Computed values

At the LDA level, GaNaGeSe2S2 (space group C2) shows a computed band gap of 2.18 eV. At the PBEsol level, Ru6NbTa3La2 (space group I4mm) shows a transverse elastic wave velocity in the polycrystal of 2.278 km/s and an elastic-constant Debye temperature TD of 292.4 K. At the r²SCAN level, Sr4N2ClI (space group R-3m) shows an electron effective mass of 0.53 mₑ. According to HSE06, LaAgAuSi2 (space group F222) has a DOS within ~0.4 eV of EF of 0.203 states/eV per atom, a highest Gamma-point phonon wavenumber of the calculated cell of 426.7 cm^-1 and a LaAg2Si2–LaAu2Si2 mixing energy (I4/mmm endmembers as reference) of -13.19 meV/atom.